Ba₂NH (P3̄m1, trigonal), (112̄0) surface, 5.8 Å thick by SCAN (remark: doubtful: it includes the strain energy of another functional's geometry) => surface energy γ 0.64 J/m^2
Cd2STe (R3m), (11-20) surface, 4.4 Å film by WC (remark: doubtful: it includes the strain energy of another functional's geometry) => surface energy γ 0.23 J/m^2